Relaxed structures from a DFT study of Na on Si's site in SiC (P63mc)

They can include metastable forms and reference structures, such as a clean host or a free molecule. Learned potentials proposed many of the starting structures, and made any amorphous part.

A periodic cell (C92NaSi91, charge -2, atomic moments summing to 0.5 μB), relaxed in r2SCAN:
184
Lattice="1.5389 7.9964 10.0772 10.7724 7.9964 0 -9.2335 10.6619 0" pbc="T T T"
Si -3.081 5.347 0.003
Si 0.004 5.323 0
Si 6.154 5.333 -0.001
Si 3.088 5.351 0.005
Si -4.623 8.008 -0.001
Si -1.538 7.995 0.002
Si 1.532 7.999 0.002
Si 4.6 8.004 0.006
Si -3.058 10.658 0.005
Si 0.01 10.664 0
Si 3.083 10.664 0.002
Si 6.162 10.661 0.001
Si -4.619 13.327 -0.001
Si -1.55 13.309 0.004
Si 4.63 13.319 0.005
Si -0.011 15.966 -0.001
Si 3.085 15.981 0.001
C 1.541 2.668 1.89
C 0.001 5.331 1.89
C 3.079 5.34 1.894
C -4.618 8 1.89
C -1.538 7.998 1.891
C 1.538 7.999 1.889
C 4.613 7.998 1.894
C 7.695 7.994 1.89
C -6.153 10.663 1.892
C -3.071 10.656 1.896
C 0.005 10.663 1.889
C 3.083 10.665 1.891
C 6.163 10.661 1.892
C 9.238 10.661 1.89
C -4.619 13.324 1.893
C -1.546 13.323 1.893
C 1.54 13.333 1.889
C 4.626 13.327 1.893
C 7.696 13.333 1.891
C -3.079 15.992 1.889
C -0.005 15.992 1.893
C 3.08 15.996 1.894
C 1.538 18.657 2.16
Si -1.538 4.434 2.517
Si 1.541 4.433 2.518
Si -3.082 7.111 2.519
Si 0.002 7.107 2.521
Si 3.076 7.112 2.527
Si 6.162 7.109 2.517
Si 10.779 9.748 2.542
Si -4.624 9.781 2.521
Si -1.535 9.775 2.523
Si 1.543 9.775 2.521
Si 4.623 9.775 2.52
Si 7.706 9.767 2.521
Si -6.166 12.434 2.521
Si -3.082 12.434 2.522
Si 0.001 12.444 2.515
Si 3.08 12.447 2.516
Si 6.161 12.437 2.523
Si -4.617 15.101 2.515
Si -1.535 15.106 2.521
Si 1.539 15.118 2.518
Si 4.613 15.11 2.521
Si 0.023 17.782 2.544
Si 3.059 17.788 2.542
C 1.541 4.449 4.414
C 0.001 7.109 4.413
C 3.076 7.112 4.417
C -4.609 9.774 4.42
C -1.534 9.772 4.414
C 1.542 9.775 4.412
C 4.617 9.775 4.412
C 7.695 9.771 4.422
C -6.158 12.439 4.426
C -3.078 12.435 4.418
C 0.001 12.446 4.407
C 3.078 12.447 4.406
C 6.155 12.436 4.418
C 9.225 12.441 4.41
C -4.612 15.102 4.408
C -1.542 15.099 4.417
C 1.539 15.111 4.42
C 4.62 15.102 4.417
C 7.689 15.103 4.41
C -3.079 17.766 4.409
C -0.029 17.753 4.451
C 3.108 17.755 4.452
C 1.54 20.469 4.453
Si -0.007 5.328 5.032
Si -1.543 7.991 5.033
Si 4.621 7.994 5.037
Si -3.072 10.659 5.043
Si 0.005 10.669 5.032
Si 3.078 10.672 5.036
Si 6.155 10.657 5.046
Si -4.618 13.326 5.041
Si -1.539 13.327 5.04
Si 1.54 13.335 5.039
Si 4.617 13.328 5.042
Si 7.692 13.327 5.04
Si -6.149 15.993 5.032
Si -3.077 15.993 5.04
Si 6.155 15.994 5.041
Si 1.54 18.659 5.009
Si 1.54 8 5.058
Si 9.235 10.666 5.051
Si -0.007 15.993 5.051
Si 3.084 15.994 5.05
Si -1.543 18.651 5.052
Si 4.622 18.654 5.052
Si 3.075 21.334 5.053
C -3.072 10.661 6.932
C 0.002 10.675 6.904
C 3.076 10.68 6.904
C 6.15 10.66 6.936
C -4.611 13.326 6.93
C -1.538 13.33 6.928
C 1.54 13.333 6.928
C 4.616 13.331 6.929
C 7.685 13.325 6.929
C 10.754 13.317 6.905
C -6.141 15.987 6.906
C -3.073 15.993 6.928
C 0.002 15.989 6.939
C 3.076 15.99 6.938
C 6.151 15.997 6.928
C 9.218 15.98 6.905
C -4.604 18.65 6.905
C -1.54 18.661 6.938
C 1.543 18.661 6.924
C 4.625 18.664 6.94
C -0.009 21.322 6.938
C 3.084 21.329 6.942
C 1.542 7.998 6.952
Si -0.029 8.895 7.548
Si -7.7 16.849 7.546
Si 3.118 8.909 7.581
Si 1.542 11.547 7.554
Si 7.689 11.547 7.567
Si -1.532 11.552 7.564
Si 4.61 11.552 7.572
Si -3.076 14.219 7.561
Si 0.002 14.216 7.563
Si 3.078 14.216 7.564
Si 6.152 14.221 7.562
Si 9.231 14.213 7.553
Si -4.619 16.888 7.555
Si -1.537 16.884 7.563
Si 1.539 16.888 7.559
Si 4.613 16.884 7.563
Si 7.694 16.878 7.564
Si -3.081 19.542 7.576
Si 0.004 19.542 7.561
Si 3.079 19.548 7.562
Si 6.163 19.548 7.566
Si 1.533 22.21 7.567
Si 4.623 22.217 7.568
C 3.34 9.037 9.346
C 10.495 17.031 9.336
C 3.068 24.559 9.338
C 1.544 11.551 9.448
C 9.227 14.213 9.449
C -4.614 16.89 9.45
C -1.552 11.587 9.457
C 4.639 11.604 9.463
C -3.077 14.227 9.456
C 0.005 14.217 9.457
C 3.078 14.222 9.458
C 6.158 14.234 9.456
C -1.535 16.877 9.458
C 1.536 16.884 9.457
C 4.603 16.884 9.457
C 7.65 16.883 9.458
C -3.021 19.542 9.465
C 0.013 19.533 9.458
C 3.087 19.545 9.458
C 6.164 19.543 9.458
C -1.539 22.213 9.459
C 1.513 22.173 9.46
C 4.643 22.184 9.46
Na 1.539 7.993 10.023
Si -0.008 10.672 10.074
Si 3.111 10.655 10.061
Si 9.208 15.998 10.074
Si -4.607 18.693 10.062
Si 3.08 21.325 10.076

A periodic cell (C92NaSi91, atomic moments summing to 1.6 μB), relaxed in r2SCAN:
184
Lattice="1.5389 7.9964 10.0772 10.7724 7.9964 0 -9.2335 10.6619 0" pbc="T T T"
Si -1.556 2.707 0.008
Si 1.557 2.71 0.008
Si 0 5.337 0.002
Si 6.151 5.33 -0.001
Si -3.082 5.352 0.003
Si 3.083 5.352 0.004
Si -4.616 7.999 0.001
Si -1.538 7.998 0.002
Si 1.532 8 0.001
Si 4.598 7.999 0.004
Si 7.652 7.991 0.007
Si -6.11 10.659 0.011
Si -3.058 10.655 0.004
Si 0.005 10.661 0.001
Si 3.079 10.662 0
Si 6.157 10.663 -0.001
Si -4.614 13.329 0.001
Si -1.551 13.311 0.003
Si 4.632 13.313 0.003
Si -0.027 15.957 0.009
Si 3.104 15.958 0.009
C 1.54 2.671 1.893
C 0 5.334 1.891
C 3.078 5.336 1.892
C -4.615 7.997 1.89
C -1.538 7.998 1.891
C 1.538 7.999 1.889
C 4.612 7.998 1.891
C 7.69 7.994 1.892
C -6.149 10.66 1.896
C -3.073 10.66 1.891
C 0.003 10.663 1.89
C 3.08 10.663 1.889
C 6.16 10.662 1.888
C 9.233 10.668 1.893
C -4.618 13.326 1.89
C -1.543 13.324 1.89
C 1.54 13.33 1.886
C 4.622 13.325 1.89
C 7.694 13.332 1.889
C -3.08 15.992 1.887
C -0.005 15.989 1.895
C 3.083 15.989 1.895
C 1.54 18.658 2.174
Si -1.542 4.448 2.522
Si 1.54 4.447 2.523
Si -3.077 7.11 2.521
Si 0.002 7.112 2.522
Si 3.075 7.112 2.525
Si 6.151 7.105 2.521
Si -4.61 9.772 2.526
Si -1.536 9.775 2.522
Si 1.541 9.774 2.521
Si 4.62 9.776 2.519
Si 7.696 9.773 2.523
Si 10.772 9.795 2.547
Si -6.156 12.439 2.524
Si -3.079 12.437 2.522
Si 0.001 12.442 2.518
Si 3.079 12.442 2.517
Si 6.159 12.438 2.522
Si -4.617 15.103 2.519
Si -1.544 15.1 2.523
Si 1.539 15.105 2.522
Si 4.622 15.101 2.524
Si -0.018 17.759 2.546
Si 3.097 17.759 2.548
C 1.54 4.445 4.414
C 0.001 7.111 4.418
C 3.076 7.11 4.419
C -4.612 9.774 4.418
C -1.537 9.775 4.413
C 1.54 9.774 4.417
C 4.618 9.776 4.411
C 7.695 9.771 4.418
C -6.157 12.438 4.42
C -3.078 12.438 4.416
C 0 12.445 4.409
C 3.077 12.445 4.408
C 6.155 12.438 4.416
C 9.228 12.441 4.412
C -4.615 15.101 4.41
C -1.541 15.103 4.415
C 1.539 15.108 4.418
C 4.619 15.103 4.416
C 7.691 15.104 4.411
C -3.079 17.768 4.41
C -0.016 17.761 4.444
C 3.096 17.761 4.446
C 1.538 20.456 4.445
Si -0.006 5.33 5.03
Si -1.544 7.996 5.03
Si 4.621 7.996 5.029
Si -3.075 10.662 5.042
Si 0.001 10.67 5.029
Si 3.079 10.671 5.029
Si 6.155 10.661 5.041
Si 9.228 10.667 5.049
Si -4.616 13.326 5.04
Si -1.54 13.329 5.038
Si 1.539 13.331 5.037
Si 4.617 13.328 5.038
Si 7.692 13.329 5.039
Si -6.15 15.991 5.031
Si -3.079 15.992 5.037
Si -0.004 15.989 5.048
Si 3.081 15.989 5.05
Si 6.155 15.993 5.04
Si -1.545 18.656 5.048
Si 1.54 18.659 5.034
Si 1.54 7.999 5.051
Si 4.624 18.658 5.051
Si 3.08 21.33 5.052
C -3.074 10.662 6.93
C 0 10.679 6.907
C 3.079 10.68 6.907
C 6.154 10.662 6.931
C -4.611 13.325 6.928
C -1.538 13.333 6.926
C 1.539 13.331 6.927
C 4.616 13.333 6.926
C 7.692 13.328 6.928
C 10.759 13.319 6.907
C -6.141 15.984 6.909
C -3.076 15.994 6.926
C 0.001 15.992 6.934
C 3.078 15.992 6.935
C 6.151 15.994 6.926
C 9.219 15.986 6.908
C -4.602 18.653 6.907
C -1.538 18.657 6.933
C 1.541 18.659 6.928
C 4.621 18.66 6.936
C -0.006 21.323 6.933
C 3.08 21.327 6.938
C 1.54 7.997 6.972
Si -0.034 8.905 7.532
Si 3.113 8.907 7.53
Si -7.694 16.841 7.533
Si -1.539 11.558 7.558
Si 1.54 11.553 7.55
Si 4.618 11.559 7.557
Si 7.692 11.551 7.562
Si -3.076 14.219 7.558
Si 0.001 14.218 7.561
Si 3.077 14.217 7.561
Si 6.154 14.219 7.559
Si 9.233 14.216 7.551
Si -4.616 16.883 7.551
Si -1.538 16.881 7.561
Si 1.539 16.883 7.561
Si 4.615 16.882 7.563
Si 7.689 16.88 7.558
Si -3.072 19.546 7.561
Si 0.002 19.545 7.56
Si 3.079 19.546 7.562
Si 6.16 19.546 7.563
Si 1.533 22.209 7.561
Si 4.624 22.208 7.561
C 3.357 9.048 9.35
C 1.539 11.556 9.45
C 9.23 14.214 9.45
C 10.498 17.04 9.351
C 3.077 24.561 9.353
C -1.556 11.588 9.454
C 4.636 11.588 9.454
C -3.079 14.224 9.453
C 0.002 14.221 9.455
C 3.077 14.221 9.456
C 6.157 14.226 9.454
C -4.615 16.884 9.45
C -1.538 16.878 9.456
C 1.537 16.883 9.456
C 4.605 16.882 9.457
C 7.658 16.882 9.454
C -3.036 19.546 9.457
C 0.007 19.538 9.455
C 3.081 19.543 9.456
C 6.16 19.54 9.456
C -1.54 22.213 9.456
C 1.519 22.179 9.456
C 4.64 22.179 9.455
Na 1.545 8.001 10.019
Si 3.079 21.319 10.076

A periodic cell (C48NaSi47, charge +1, net moment 2 μB), relaxed in HSE06:
96
Lattice="0 0 10.0772 9.2335 5.3309 0 0 10.6619 0" pbc="T T T"
Si 1.562 2.726 0.013
Si 3.081 5.334 0.004
Si 6.099 5.315 0.017
Si 1.581 7.955 0.013
Si 7.685 8.055 0.017
Si 3.137 10.648 0.014
Si 6.157 10.659 0.005
Si 7.654 13.28 0.013
C 1.539 2.668 1.893
C 4.616 2.667 1.883
C 3.076 5.332 1.885
C 6.151 5.33 1.895
C 1.54 7.997 1.892
C 4.616 7.997 1.883
C 7.694 8.001 1.895
C 3.078 10.662 1.893
C 6.154 10.662 1.886
C 9.232 10.662 1.882
C 7.691 13.326 1.893
C 9.228 5.333 2.217
Si 3.08 1.78 2.521
Si 4.605 4.439 2.522
Si 1.537 4.452 2.52
Si 3.083 7.103 2.52
Si 6.149 7.111 2.522
Si 4.623 9.77 2.521
Si 7.691 9.783 2.522
Si 6.146 12.434 2.521
Si 9.231 12.434 2.521
Si 7.653 4.421 2.562
Si 9.231 7.152 2.562
Si 1.573 9.753 2.559
C 3.076 1.778 4.411
C 1.538 4.45 4.406
C 4.61 4.439 4.408
C 3.082 7.106 4.406
C 6.155 7.108 4.412
C 4.621 9.771 4.407
C 7.694 9.78 4.408
C 6.148 12.436 4.407
C 9.232 12.439 4.411
C 0 1.79 4.455
C 7.682 4.436 4.454
C 1.548 9.768 4.451
Si 1.547 2.681 5.034
Si 4.615 2.666 5.035
Si 0 5.332 5.034
Si 3.077 5.332 5.03
Si 6.139 5.332 5.035
Si 1.546 7.983 5.033
Si 4.617 7.997 5.034
Si 7.687 8.01 5.035
Si 3.094 10.662 5.033
Si 6.155 10.662 5.03
Si 7.685 13.313 5.035
Si 0 -0.001 5.056
C 1.544 2.686 6.909
C 4.615 2.665 6.923
C 0 5.332 6.923
C 3.079 5.332 6.915
C 6.138 5.326 6.912
C 1.553 7.984 6.908
C 4.617 7.997 6.922
C 7.691 8.014 6.912
C 3.096 10.656 6.908
C 6.155 10.661 6.916
C 7.678 13.312 6.909
C 0.002 10.66 6.992
Si 1.582 0.915 7.511
Si 0.001 3.557 7.546
Si 3.085 3.563 7.549
Si 6.154 3.552 7.546
Si 1.543 6.212 7.549
Si 7.658 6.241 7.515
Si 3.08 8.884 7.545
Si 6.151 8.891 7.549
Si 7.691 11.54 7.549
Si 4.626 11.551 7.548
Si 9.231 14.165 7.512
Si 4.608 6.223 7.55
C 1.835 1.062 9.343
C 9.231 13.876 9.344
C 0.004 3.551 9.446
C 3.103 3.58 9.446
C 1.547 6.194 9.444
C 4.59 6.23 9.447
C 7.415 6.383 9.355
C 3.076 8.887 9.446
C 6.138 8.902 9.445
C 7.686 11.517 9.446
C 4.644 11.558 9.445
C 6.162 14.218 9.446
Na 0.021 10.653 10.036
Si 4.619 2.668 10.076
Si -0.001 5.329 10.074
Si 4.614 7.997 10.075

A periodic cell (C48NaSi47, net moment 3 μB), relaxed in HSE06:
96
Lattice="0 0 10.0772 9.2335 5.3309 0 0 10.6619 0" pbc="T T T"
Si 1.56 2.709 0.006
Si 3.078 5.334 0.004
Si 6.11 5.329 0.005
Si 1.566 7.961 0.006
Si 7.677 8.038 0.006
Si 3.126 10.658 0.006
Si 6.158 10.661 0.004
Si 7.67 13.288 0.005
C 1.538 2.669 1.892
C 4.615 2.665 1.885
C 0 5.334 1.885
C 3.077 5.332 1.888
C 6.151 5.329 1.891
C 1.543 7.997 1.892
C 4.619 7.995 1.885
C 7.696 8 1.892
C 3.08 10.659 1.891
C 6.156 10.661 1.888
C 7.69 13.325 1.892
C 9.231 5.33 2.171
Si 3.076 1.776 2.52
Si 1.538 4.449 2.52
Si 4.61 4.439 2.519
Si 7.674 4.431 2.549
Si 3.082 7.106 2.52
Si 6.155 7.107 2.52
Si 9.232 7.128 2.549
Si 1.555 9.763 2.549
Si 4.621 9.77 2.52
Si 7.694 9.779 2.52
Si 6.149 12.435 2.52
Si 9.232 12.439 2.52
C -0.001 1.795 4.446
C 3.075 1.775 4.413
C 4.609 4.438 4.409
C 7.677 4.433 4.446
C 1.538 4.451 4.409
C -0.001 7.111 4.413
C 3.084 7.106 4.409
C 6.158 7.107 4.413
C 1.554 9.764 4.446
C 4.623 9.769 4.409
C 7.695 9.781 4.409
C 6.148 12.435 4.409
Si 1.542 2.679 5.036
Si 4.614 2.664 5.036
Si 0 5.335 5.037
Si 3.078 5.332 5.033
Si 6.142 5.327 5.038
Si 9.232 5.331 5.043
Si 1.549 7.988 5.038
Si 4.62 7.995 5.037
Si 7.692 8.009 5.038
Si 3.091 10.657 5.036
Si 6.157 10.661 5.033
Si 7.684 13.318 5.038
C 1.544 2.684 6.912
C 4.615 2.665 6.925
C 0 5.332 6.926
C 3.078 5.331 6.918
C 6.137 5.326 6.914
C 1.552 7.984 6.914
C 4.618 7.996 6.926
C 7.69 8.014 6.913
C 3.096 10.657 6.912
C 6.155 10.662 6.918
C 7.681 13.314 6.914
C -0.001 0 6.97
Si 1.573 0.908 7.523
Si 7.661 6.239 7.527
Si 0 8.846 7.527
Si 0.001 3.555 7.55
Si 3.083 3.56 7.556
Si 6.156 3.554 7.551
Si 1.543 6.214 7.556
Si 4.609 6.221 7.557
Si 3.079 8.885 7.55
Si 6.153 8.892 7.556
Si 7.692 11.543 7.557
Si 4.625 11.551 7.556
C 1.818 1.05 9.347
C 0.001 3.55 9.449
C 6.162 3.558 9.449
C 7.422 6.379 9.351
C 0.002 8.57 9.35
C 3.075 8.888 9.449
C 3.102 3.578 9.451
C 1.549 6.19 9.45
C 4.582 6.229 9.452
C 6.135 8.909 9.45
C 7.685 11.515 9.452
C 4.648 11.558 9.451
Na 0.006 0.003 10.016
Si 4.62 2.668 10.074
Si -0.001 5.327 10.073
Si 4.613 7.998 10.073

A periodic cell (C48NaSi47, charge -1, net moment 2 μB), relaxed in HSE06 with forces of up to 0.11 eV/Å left:
96
Lattice="0 0 10.0772 9.2335 5.3309 0 0 10.6619 0" pbc="T T T"
Si 3.085 5.335 0.006
Si 6.107 5.328 0.021
Si 1.58 7.967 0.012
Si 7.689 8.046 0.014
Si 6.162 10.664 0.006
Si 7.67 13.287 0.018
C 1.539 2.665 1.886
C 4.617 2.665 1.887
C 0.003 5.331 1.886
C 3.078 5.334 1.891
C 6.151 5.329 1.902
C 1.543 8 1.894
C 4.618 7.999 1.887
C 7.698 7.998 1.897
C 3.077 10.663 1.885
C 6.158 10.661 1.89
C 7.691 13.324 1.9
C 9.22 5.324 2.127
Si 0.004 1.754 2.538
Si 3.069 1.773 2.514
Si 1.539 4.436 2.514
Si 4.611 4.438 2.521
Si 0.003 7.11 2.518
Si 3.079 7.109 2.519
Si 6.156 7.109 2.52
Si 1.52 9.79 2.537
Si 4.611 9.778 2.513
Si 7.696 9.775 2.519
Si 6.15 12.436 2.521
Si 7.708 4.449 2.551
C 3.076 1.776 4.412
C 1.537 4.45 4.407
C 4.609 4.437 4.412
C 0.001 7.111 4.413
C 3.086 7.105 4.409
C 6.157 7.107 4.416
C 9.231 7.133 4.445
C 1.559 9.761 4.444
C 4.623 9.769 4.406
C 7.695 9.781 4.409
C 6.147 12.435 4.41
C 7.666 4.427 4.454
Si -0.001 0 5.029
Si 1.538 2.675 5.039
Si 4.61 2.661 5.04
Si 0.001 5.335 5.037
Si 3.077 5.33 5.032
Si 6.143 5.323 5.041
Si 1.552 7.995 5.034
Si 4.62 7.997 5.038
Si 7.698 8.008 5.037
Si 3.087 10.656 5.039
Si 6.155 10.662 5.032
Si 7.683 13.32 5.038
C 1.541 2.685 6.909
C 4.616 2.666 6.93
C 0.001 5.334 6.927
C 3.077 5.329 6.919
C 6.134 5.327 6.918
C 1.555 7.981 6.911
C 4.62 7.996 6.928
C 7.688 8.017 6.913
C 3.097 10.655 6.908
C 6.157 10.665 6.919
C 7.682 13.313 6.915
C 0.001 0.001 6.96
Si 7.668 6.239 7.515
Si 0.006 8.852 7.514
Si 0.006 3.552 7.553
Si 3.077 3.554 7.568
Si 1.545 6.214 7.56
Si 4.608 6.221 7.561
Si 3.079 8.892 7.552
Si 6.154 8.896 7.559
Si 4.619 11.55 7.568
Si 7.694 11.545 7.561
Si 1.582 11.574 7.57
Si 6.157 14.215 7.556
C 1.782 1.029 9.345
C 7.398 6.396 9.339
C 0.006 8.542 9.338
C 0.009 3.551 9.45
C 3.081 8.895 9.448
C 3.106 3.594 9.459
C 6.168 3.561 9.455
C 1.554 6.194 9.455
C 4.59 6.237 9.456
C 6.141 8.909 9.454
C 7.696 11.518 9.456
C 4.666 11.554 9.459
Na 9.206 5.317 9.989
Si 1.574 2.66 10.06
Si 4.616 2.666 10.074
Si 0.008 5.322 10.075
Si 4.612 8.008 10.076
Si 3.091 10.696 10.059

A periodic cell (C48NaSi47, charge -3), relaxed in HSE06 with forces of up to 0.11 eV/Å left:
96
Lattice="0 0 10.0772 9.2335 5.3309 0 0 10.6619 0" pbc="T T T"
Si 3.079 5.332 0.003
Si 6.157 10.662 0.003
C 1.538 2.666 1.887
C 4.617 2.665 1.885
C 0.001 5.331 1.885
C 3.078 5.332 1.894
C 6.154 5.33 1.886
C 1.54 7.997 1.886
C 4.617 7.997 1.885
C 7.696 7.999 1.886
C 3.077 10.66 1.886
C 6.156 10.661 1.893
C 7.692 13.328 1.887
C 9.232 5.331 2.157
Si 3.07 1.772 2.51
Si 1.538 4.437 2.511
Si 4.62 4.444 2.511
Si 7.718 4.457 2.534
Si 3.073 7.111 2.511
Si 6.162 7.104 2.51
Si 9.232 7.079 2.535
Si 1.512 9.787 2.534
Si 4.611 9.775 2.511
Si 7.695 9.768 2.511
Si 6.158 12.441 2.511
Si 9.232 12.447 2.51
C 3.071 1.773 4.413
C 4.607 4.436 4.407
C 7.663 4.425 4.444
C 1.538 4.453 4.407
C -0.001 7.115 4.413
C 3.087 7.104 4.407
C 6.16 7.105 4.413
C 9.232 7.142 4.444
C 1.566 9.756 4.444
C 4.625 9.767 4.407
C 7.696 9.784 4.407
C 6.145 12.434 4.407
Si 1.531 2.678 5.045
Si 4.609 2.661 5.04
Si 0.001 5.34 5.04
Si 3.079 5.332 5.038
Si 6.148 5.319 5.046
Si 9.232 5.331 5.036
Si 1.553 7.997 5.046
Si 4.625 7.992 5.041
Si 7.701 8.009 5.046
Si 3.084 10.648 5.045
Si 6.156 10.661 5.038
Si 7.68 13.328 5.046
C 0 0 6.939
C 1.54 2.685 6.91
C 4.611 2.662 6.928
C 0.001 5.337 6.928
C 3.078 5.33 6.923
C 6.137 5.323 6.911
C 1.554 7.984 6.911
C 4.622 7.994 6.928
C 7.691 8.016 6.911
C 3.095 10.653 6.91
C 6.156 10.663 6.922
C 7.679 13.316 6.911
Si 1.566 0.904 7.579
Si 0 3.55 7.558
Si 3.075 3.554 7.574
Si 6.16 3.557 7.558
Si 1.543 6.222 7.574
Si 4.619 6.217 7.574
Si 7.669 6.235 7.58
Si 0.001 8.855 7.58
Si 3.074 8.887 7.558
Si 6.16 8.886 7.573
Si 4.616 11.547 7.574
Si 7.694 11.554 7.574
C 1.8 1.04 9.34
C 7.44 6.369 9.343
C 0.002 8.59 9.343
C 0 3.549 9.45
C 3.074 8.887 9.45
C 3.106 3.592 9.464
C 6.163 3.558 9.45
C 1.561 6.176 9.464
C 4.572 6.226 9.464
C 6.128 8.925 9.463
C 7.678 11.509 9.463
C 4.666 11.555 9.463
Na 0.005 0.003 10.031
Si 1.568 2.654 10.052
Si 4.624 2.67 10.065
Si 0 5.322 10.065
Si 6.154 5.362 10.051
Si 1.514 7.978 10.051
Si 4.608 8.002 10.065
Si 7.666 7.985 10.051
Si 3.082 10.694 10.051
Si 7.721 13.31 10.052

A periodic cell (C48NaSi47, charge -2, net moment 1 μB), relaxed in HSE06:
96
Lattice="0 0 10.0772 9.2335 5.3309 0 0 10.6619 0" pbc="T T T"
Si 3.088 5.329 0.007
Si 6.115 5.313 0.01
Si 7.694 8.042 0.011
Si 6.165 10.655 0.008
C 1.542 2.667 1.89
C 0.003 5.332 1.888
C 3.082 5.331 1.895
C 6.155 5.325 1.896
C 1.542 7.997 1.886
C 4.619 7.995 1.886
C 7.7 8 1.896
C 3.078 10.66 1.887
C 6.157 10.657 1.896
C 4.618 13.324 1.888
C 7.695 13.324 1.889
C 9.226 5.336 2.144
Si 0.006 1.751 2.544
Si 1.539 4.438 2.514
Si 4.616 4.437 2.52
Si 0.002 7.116 2.514
Si 3.073 7.111 2.514
Si 6.16 7.105 2.514
Si 1.513 9.787 2.532
Si 4.611 9.774 2.514
Si 7.698 9.776 2.52
Si 3.071 12.432 2.514
Si 6.16 12.44 2.514
Si 7.72 15.111 2.543
C 0.001 1.811 4.449
C 3.073 1.774 4.415
C 4.607 4.434 4.412
C 1.539 4.453 4.409
C 0 7.113 4.414
C 3.088 7.103 4.408
C 6.161 7.105 4.413
C 1.566 9.757 4.442
C 4.626 9.767 4.408
C 7.696 9.786 4.413
C 6.146 12.433 4.408
C 7.666 15.086 4.448
Si 1.537 2.679 5.045
Si 0.003 5.341 5.042
Si 3.077 5.331 5.038
Si 6.147 5.318 5.037
Si 1.553 7.995 5.043
Si 4.622 7.994 5.037
Si 7.701 8.011 5.037
Si 0.002 10.661 5.026
Si 3.086 10.651 5.043
Si 6.155 10.663 5.039
Si 4.611 13.32 5.042
Si 7.682 13.322 5.044
C 1.542 2.687 6.912
C 0.002 5.336 6.931
C 3.079 5.33 6.924
C 6.137 5.324 6.912
C 1.555 7.984 6.91
C 4.621 7.994 6.926
C 7.69 8.016 6.912
C 0.007 10.658 6.943
C 3.096 10.652 6.91
C 6.157 10.661 6.925
C 4.613 13.323 6.932
C 7.679 13.314 6.912
Si 7.679 6.229 7.508
Si 1.577 0.91 7.574
Si 0.007 3.554 7.556
Si 3.078 3.553 7.574
Si 1.544 6.223 7.572
Si 4.614 6.218 7.562
Si 0.001 8.844 7.574
Si 3.074 8.887 7.557
Si 6.156 8.889 7.562
Si 4.616 11.545 7.572
Si 7.696 11.551 7.574
Si 6.16 14.211 7.556
C 1.793 1.039 9.343
C 7.397 6.393 9.331
C 9.231 13.927 9.344
C 3.079 8.884 9.449
C 0.014 3.553 9.452
C 3.114 3.592 9.465
C 1.572 6.184 9.462
C 4.595 6.229 9.456
C 6.139 8.899 9.456
C 4.666 11.54 9.463
C 7.682 11.502 9.464
C 6.166 14.207 9.451
Na 9.217 5.346 10.014
Si 1.582 2.658 10.058
Si 0.011 5.331 10.071
Si 1.521 7.981 10.055
Si 4.607 8.001 10.073
Si 3.082 10.688 10.055
Si 4.623 13.318 10.071
Si 7.723 13.298 10.059

A periodic cell (C48NaSi47, charge +3, net moment 2 μB), relaxed in HSE06 with forces of up to 0.43 eV/Å left:
96
Lattice="0 0 10.0772 9.2335 5.3309 0 0 10.6619 0" pbc="T T T"
Si 1.435 2.782 0.018
Si 3.048 5.284 0.014
Si 0.002 5.456 0.021
Si 1.588 7.942 0.006
Si 4.661 7.971 0.024
Si 7.803 8.119 0.013
Si 6.183 10.613 0.013
Si 4.572 13.299 0.025
Si 7.644 13.26 0.004
Si 5.86 5.154 0.125
Si 3.357 10.492 0.119
Na 9.129 15.578 0.299
C 1.526 2.675 1.893
C 4.612 2.666 1.895
C 3.082 5.326 1.889
C 6.177 5.346 1.893
C 0 5.365 1.898
C 1.541 8.005 1.882
C 4.621 7.997 1.893
C 7.71 8.005 1.887
C 3.057 10.678 1.893
C 6.152 10.656 1.887
C 7.691 13.335 1.881
C 0 0.011 2.347
Si 3.064 1.802 2.534
Si 1.528 4.463 2.532
Si 3.082 7.101 2.526
Si 6.168 7.134 2.531
Si 7.703 9.794 2.53
Si 6.148 12.431 2.526
Si 9.232 12.452 2.538
Si -0.001 1.834 2.586
Si 4.585 4.428 2.558
Si 1.579 9.736 2.592
Si 4.643 9.761 2.555
Si 7.649 15.064 2.603
C 3.067 1.779 4.42
C 4.622 4.442 4.434
C 1.536 4.451 4.414
C -0.001 7.122 4.416
C 3.091 7.093 4.405
C 6.166 7.11 4.418
C 1.579 9.747 4.446
C 4.611 9.772 4.432
C 7.697 9.783 4.412
C 6.141 12.425 4.405
C -0.001 1.795 4.46
C 7.654 15.078 4.451
Si 1.536 2.684 5.045
Si 0 5.345 5.035
Si 3.074 5.326 5.043
Si 1.56 7.971 5.033
Si 4.618 7.987 5.039
Si 7.698 8.018 5.043
Si 0.002 10.632 4.969
Si 6.159 10.658 5.041
Si 4.616 13.317 5.041
Si 7.673 13.3 5.035
Si 6.155 5.341 5.062
Si 3.079 10.67 5.059
C 0.001 10.579 6.814
C 1.526 2.676 6.926
C 3.084 5.312 6.932
C 0.001 5.351 6.917
C 1.571 7.972 6.901
C 4.618 7.987 6.933
C 7.707 8.012 6.921
C 6.149 10.644 6.93
C 4.615 13.32 6.934
C 7.663 13.303 6.902
C 6.175 5.342 6.971
C 3.059 10.672 6.968
Si 7.785 6.202 7.449
Si 1.452 0.866 7.455
Si 1.549 6.214 7.543
Si 4.616 6.211 7.54
Si 0.001 8.813 7.457
Si 3.081 8.881 7.532
Si 6.162 8.866 7.548
Si 4.619 11.542 7.538
Si 7.685 11.542 7.541
Si 6.154 14.211 7.533
Si 3.071 3.534 7.551
Si 0.002 3.602 7.561
C 8.533 6.638 9.136
C 0.707 1.291 9.151
C 0 8.466 9.277
C 1.586 6.218 9.442
C 4.614 6.214 9.447
C 6.179 8.838 9.449
C 3.085 8.879 9.441
C 4.616 11.541 9.446
C 7.645 11.538 9.44
C 6.152 14.208 9.443
C 3.055 3.504 9.454
C 0.005 3.779 9.468
